First-principles data

Compound  Case  Theory  Remark  log10 uptake rate on Mo(110) minus log10 uptake rate on SiO$_{2}$ at 150 °C  log10 uptake rate on Mo(110) minus log10 uptake rate on SiO$_{2}$ at 250 °C
bare Mo(110) versus amorphous SiO2 with 4.1 OH per nm²  initial uptake of bis(tert-butylimido)bis(dimethylamido)molybdenum after the inhibitor bis(dimethylamino)dimethylsilane (100 Pa; a full layer wherever it stays), precursor at 10 Pa  transition-state theory on rev-vdW-DF2//r2SCAN+rVV10 (no better than guessing on published processes)  this method missed its lab check on sticking probabilities; first steps on ideal surfaces, not a film's selectivity; one patch of a glass that a learned potential made; the slab has a lower form; this approach missed its lab check on selectivity; uptake on Mo(110) is rough; uptake on SiO2 is rough  -27.3  -21.7